crystal, symmetry, system, functional, remark, result
GaS, R-3m, "substitutional lead on the sulfur site, 1 in 14", r²SCAN+D3(BJ), -, computed HOMO-LUMO gap 0.284 eV
Sn3Ge11Si2, P3m1, "substitutional aluminum on the germanium site (site 8 of 11), 1 in 33", HSE06, -, computed HOMO-LUMO gap 0.000 eV
La2W2O9, P-1, "Ta substituting for W (5-fold site), 1 in 4", HSE12s, -, computed HOMO-LUMO gap 2.768 eV; net spin magnetic moment per cell 1 μB; largest on-site spin moment 0.668 μB
In2Ga2PSb3, Cm, -, HISS, -, computed HOMO-LUMO gap 0.000 eV
angelellite (Fe4As2O11), P-1, "substitutional tin on the iron site (site 2 of 2), 1 in 8", TM, "not the ground state; doubtful: the moment doesn't fit the electron count, so bands are partly filled on this k-mesh", computed HOMO-LUMO gap 0.000 eV
La4P3Sb, Pmmm, "substitutional carbon on the phosphorus site (site 2 of 2), 1 in 12", r2SCAN, -, computed HOMO-LUMO gap 0.000 eV
Sn2Ge5Se3Te4, P1, -, PBEsol, -, computed HOMO-LUMO gap 0.000 eV
VPO4F, P-1, "neutral P vacancy, 28-atom cell", PBE0-1/3, -, computed HOMO-LUMO gap 3.116 eV; net spin magnetic moment per cell 1 μB; largest on-site spin moment 0.496 μB
ZrSn3SSe7, P1, -, LDA, -, computed HOMO-LUMO gap 0.000 eV
RbCuCl3, I4/mmm, "neutral chlorine vacancy (6-fold site), 40-atom cell", r2SCAN, -, computed HOMO-LUMO gap 0.000 eV
monazite LaCrO4, -, "substitutional chlorine on the oxygen site (site 1 of 4), 1 in 16", HSE06, -, computed HOMO-LUMO gap 2.019 eV; net spin magnetic moment per cell 5 μB; largest on-site spin moment 1.617 μB
Sn3PtS7Se, Cm, "N substituting for S (site 4 of 5), 1 in 14", LDA, -, computed HOMO-LUMO gap 0.248 eV
Pb6S2SeTe3, C2, "neutral sulfur vacancy (site 2 of 2), 36-atom cell", HSE06, -, computed HOMO-LUMO gap 0.181 eV
Pb8O15Br, Imm2, -, r2SCAN, -, computed HOMO-LUMO gap 0.000 eV
In3Ga4As2Sb5, P1, "neutral Sb vacancy (site 4 of 5), 28-atom cell", r2SCAN, -, computed HOMO-LUMO gap 0.000 eV
Hg3Zn5SSe7, Pm, "neutral interstitial lithium, 32-atom cell", PBEsol, -, computed HOMO-LUMO gap 0.000 eV
HgZn4SSe4, R3m, "substitutional arsenic on the selenium site (site 1 of 4), 1 in 12", HSE06, -, computed HOMO-LUMO gap 0.000 eV
TiCl3, C2/c, "neutral chlorine vacancy (site 1 of 3), 32-atom cell", r²SCAN+D3(BJ), doubtful: the smearing may have much effect on the result, computed HOMO-LUMO gap 0.105 eV
rock-salt SnSe, Fm-3m, "substitutional iodine on the selenium site, 1 in 16", SOGGA, -, computed HOMO-LUMO gap 0.000 eV
LaH6P3O12, P3, "substitutional silicon on the phosphorus site, 1 in 9", DSH, -, computed HOMO-LUMO gap 4.742 eV; net spin magnetic moment per cell 1 μB; largest on-site spin moment 0.578 μB
Sr3Ga3Ge2TaO14, P321, "substitutional iron on the germanium site, 1 in 4", PBEsol, -, computed HOMO-LUMO gap 0.406 eV
Sn2GeSi9, Pmm2, "substitutional phosphorus on the silicon site (site 4 of 9), 1 in 36", r2SCAN, -, computed HOMO-LUMO gap 0.000 eV
SrPbSe2, P4/mmm, "Bi substituting for Pb, 1 in 8", r2SCAN, -, computed HOMO-LUMO gap 0.000 eV
Al2SnWO8, Cm, "neutral aluminum self-interstitial, 36-atom cell", HSE06, -, computed HOMO-LUMO gap 1.172 eV; net spin magnetic moment per cell 1 μB; largest on-site spin moment 0.260 μB